DFT results

HISS run on HgSnBiP in I2_12_12_1, no. 24 finished: volume = 30.4 Å3/atom
r²SCAN run on TiV2Au in F-43m, on the lattice of TiV2Ir finished: average nearest-neighbour interatomic distance = 2.623 angstrom, average Au-site bond length (8 nearest neighbors) = 2.623 angstrom
MACE-MPA-0 (machine-learned potential) run on Al2GaSbAs2 in P1, no. 1 finished: bulk modulus = 64 GPa
HSE run on fluorite-type platinum dialuminide, -1.2% [001] uniaxial strain (remark: without LO-TO splitting) finished: highest-frequency Γ mode without LO–TO splitting = 307 cm⁻¹
BLYP run on V5Ge in Cmmm (remark: doubtful: it includes the strain energy of another functional's geometry) finished: E_form = -0.07 eV atom⁻¹
GGA-PBEsol run on Cu3Al5 in P-6m2, no. 187, lattice fixed to that of Ag3Al5 finished: average DOS within approximately ±0.2 eV of the Fermi level = 0.344 states/eV per atom
HSE run on CaSn2 in P2_1/m, no. 11 finished: average DOS within approximately ±0.4 eV of the Fermi level = 0.453 states/eV per atom
GGA-PBEsol run on PtAuAl2 in Fm-3m finished: elastic stiffness constant C44 = 60.31 GPa, ν_VRH = 0.436
MACE-MPA-0 (machine-learned potential) run on scheelite-type calcium molybdenum oxide in I4_1/a, no. 88, +0.5% equibiaxial strain in (110) finished: elastic strain energy = 0.247 meV per atom, ⟨σ∥⟩ (tension positive) = 0.572 GPa
r²SCAN run on In2Ga3Al2As7 in R3m, no. 160 finished: volume = 24.4 Å3/atom
GGA-PBEsol run on InAlPSb in Pmm2, no. 25, pressurized to 6 GPa finished: volume = 24.7 Å3/atom
r²SCAN run on ordered In0.5Al0.5O in P6_3/mmc, no. 194 (remark: without LO-TO splitting) finished: highest-frequency Γ mode without LO–TO splitting = 799 cm⁻¹
GGA-PBEsol run on LaScPt2 in Amm2, no. 38 finished: S-wave velocity of the polycrystalline material = 1.688 km s⁻¹, ΘD (elastic) = 204.3 K
GGA-PBEsol run on Ag2ZnSiS2Te2 in C2, no. 5 finished: volume = 24.0 Å3/atom
PET-MAD-S 1.6 (machine-learned potential) run on TiZrSn2Bi2 in P4mm, no. 99 finished: E_form = -0.29 eV atom⁻¹
PET-OMat-S (machine-learned potential) run on ScPtAg in I4mm finished: elastic stiffness constant C44 = 49.09 GPa, ν_VRH = 0.350
GFN1-xTB (tight binding) run on InAl3PAs3 in Pmm2 finished: volume = 22.8 Å3/atom
r²SCAN run on GaAsS3Se in P1, no. 1 finished: ε(0) = 8.7
GGA-PBEsol run on PdZn2 in Fm-3m, on the lattice of PdAl2 (remark: without LO-TO splitting) finished: highest-frequency Γ mode without LO–TO splitting = 184 cm⁻¹
r2SCAN+D3(BJ) run on SbSeCl in C2/m, no. 12, +2% equibiaxial strain in (100) finished: lowest optical phonon frequency at Γ (imaginary shown as negative) = -40.64 cm⁻¹
GGA-PBEsol run on Pd5In in P-6m2, no. 187 finished: elastic stiffness constant C33 = 291.9 GPa, elastic stiffness constant C44 = 47.77 GPa, direction-averaged Drude plasma frequency = 3.919 eV, unscreened plasma energy in the basal plane = 4.244 eV, c-axis Drude plasma frequency = 3.172 eV, direction-averaged resistivity scaling figure of merit (ρ0λ) = 10.23 10⁻¹⁶ Ω m²
HSE06+BSE run on InAl2N3 in Imm2, +0.5% biaxial strain in the (010) plane finished: index of refraction at 589 nm (excitons included) = 2.416
GGA-PBEsol run on molybdenum diarsenide (MoAs2) in C2/m, no. 12, strained +4.5% in shear between [001] and [010] (remark: without LO-TO splitting) finished: highest-frequency Γ mode without LO–TO splitting = 309 cm⁻¹
HISS+SOC run on Y2SeO5 in Aem2, no. 39, lattice fixed to that of Bi2SeO5 finished: computed band gap Eg = 5.98 eV